Calculated properties

The reaction Ge-O + HCl → Ge-Cl + H-O of one molecule with one Ge-O bond in vitreous GeO2 (IS, molecule beside a single 1.75 Å bond chosen for low ETS, 4 O around the attacked Ge and 2 Ge around the leaving O, whose other bond lies at 128° to this one) was studied in r2SCAN+rVV10 (remark: a learned potential made the glass), where its Ge(attacked)–O(leaving) distance equals 1.75 Å, its interatomic distance from the attacked Ge center to the Cl of the reacting molecule equals 5.06 Å, its distance d(Cl–H) between the molecule's Cl and the H being transferred equals 1.29 Å and its internuclear distance r from the migrating H to the leaving-group O equals 4.60 Å.